First-principles data

B1 Bi1 O5 Ti1 (#15) by r2SCAN => 6s-projected electron count per Bi site in the occupied bands 1.9, band center ε_6s − E$_{VBM}$ of occupied Bi states -8.30 eV, 6p-projected electron count per Bi site in the occupied bands 1.2, band center ε_6p − E$_{VBM}$ of occupied Bi states -4.30 eV, 3d-projected electron count per Ti site in the occupied bands 1.9, band center ε_3d − E$_{VBM}$ of occupied Ti states -4.04 eV
Ag1 Al2 O6 P1 (#15) by r²SCAN + SOC => VB spin splitting 0.00 meV, α (VB spin splitting) 0.00 eV Å, spin splitting of the conduction band 0.00 meV, k-linear conduction-band spin-splitting coefficient 0.00 eV Å
Br1 Cl1 H1 Y1 (#160) by r²SCAN+rVV10 => in-plane (ab) electron effective mass 2.0 m0, c-axis electron effective mass 1.6 m0
Cu1 Mg3 Zn8 (#160) by r2SCAN => bare intraband plasma frequency ħω_p 5.98 eV, lowest plasmon frequency 12.26 eV, plasmonic quality factor −ε$_1$/ε$_2$ at 633 nm 0.51, solar energy absorption of an opaque layer 25 %, luminous transmittance T$_{lum}$ for a 10 nm thin film 10 %, width of the hyperbolic region 0.00 eV
Hf1 Pt3 Si4 Y2 (#115) by r2SCAN => 4d-projected electron count per Y site in the occupied bands 2.1, E$_F$-referenced center of mass of the occupied Y 4d partial DOS -2.85 eV, 5d-projected electron count per Hf site in the occupied bands 3.2, E$_F$-referenced center of mass of the occupied Hf 5d partial DOS -2.60 eV, 5d-projected electron count per Pt site in the occupied bands 8.9, E$_F$-referenced center of mass of the occupied Pt 5d partial DOS -4.57 eV
As1 Sc2 Si1 (#63) by r2SCAN => cell volume per atom 19.4 Å3/atom
B1 Pt3 Zn1 (#12) by r2SCAN => unsigned quadrupole coupling constant (QCC) of B 0.255 MHz, maximum boron nuclear quadrupole resonance (NQR) frequency 0.130 MHz
Nb4NiSi (P4/mcc) by r2SCAN => bare intraband plasma frequency ħω_p 2.72 eV, minimum unscreened ħω_p over polarizations 2.27 eV, lowest plasmon frequency 19.75 eV, solar energy absorption of an opaque layer 39 %, luminous transmittance T$_{lum}$ for a 10 nm thin film 15 %, width of the hyperbolic region 0.00 eV
La2AuGa10 (I4/mmm) by r2SCAN => NN Ga–Ga separation 2.45 Å, closest Au–Ga contact distance 2.63 Å, closest La–Ga contact distance 3.31 Å
Ge1 Pt3 Si2 (#11) by r2SCAN => principal component of the electric field gradient at the germanium site -10.9 ×10²¹ V/m², asymmetry parameter η of the Ge EFG tensor 0.31, unsigned quadrupole coupling constant (QCC) of Ge 51.7 MHz, maximum germanium nuclear quadrupole resonance (NQR) frequency 8.54 MHz
Cs1 O12 P4 Pd1 (#4) by r2SCAN => 5p-projected electron count per Cs site in the occupied bands 6.0, band center ε_5p − E$_{VBM}$ of occupied Cs states -6.00 eV, 4d-projected electron count per Pd site in the occupied bands 8.1, band center ε_4d − E$_{VBM}$ of occupied Pd states -2.97 eV, 3p-projected electron count per P site in the occupied bands 1.1, band center ε_3p − E$_{VBM}$ of occupied P states -6.39 eV
Au5 Ba1 Sn2 (#71) by r2SCAN => bare intraband plasma frequency ħω_p 4.64 eV, minimum unscreened ħω_p over polarizations 4.21 eV, lowest plasmon frequency 11.26 eV, plasmonic quality factor −ε$_1$/ε$_2$ at 633 nm 0.24, solar energy absorption of an opaque layer 38 %, luminous transmittance T$_{lum}$ for a 10 nm thin film 24 %
NaCa2OsO6 (P21/c) by r2SCAN => total DOS at the Fermi energy calculated with SOC 0.14 per eV per atom, cohesion energy calculated with SO coupling 5.19 eV atom⁻¹
Al1 Au6 Ge1 (#139) by r2SCAN => principal component of the electric field gradient at the aluminum site -1.82 ×10²¹ V/m², asymmetry parameter η of the Al EFG tensor 0.00, unsigned quadrupole coupling constant (QCC) of Al 6.47 MHz, maximum aluminum nuclear quadrupole resonance (NQR) frequency 1.94 MHz, principal component of the electric field gradient at the germanium site -6.12 ×10²¹ V/m², asymmetry parameter η of the Ge EFG tensor 0.00
Al1 F5 Li1 Na1 (#15) by r²SCAN + SOC => VB spin splitting 0.00 meV, α (VB spin splitting) 0.00 eV Å, spin splitting of the conduction band 0.00 meV, k-linear conduction-band spin-splitting coefficient 0.00 eV Å
Cu2 S1 Se2 Si1 (#36) by r2SCAN => energy separation between the two highest valence bands 0.29 eV